Calculated properties

SiO2:N on Si(001), Si dangling bond (backed by three Si, a centre of the Pb family) near the interface, 1.0 angstroms inside the silicon from interface 1
functional: HSE06
remark: one site in one model; one charge is only metastable; this method failed its lab check
transition level above valence band of Si (+1/0): -0.23 eV
transition level below conduction band of Si (+1/0): 1.35 eV
transition level above valence band of amorphous SiO2 (+1/0): 3.59 eV
transition level below conduction band of amorphous SiO2 (+1/0): 3.89 eV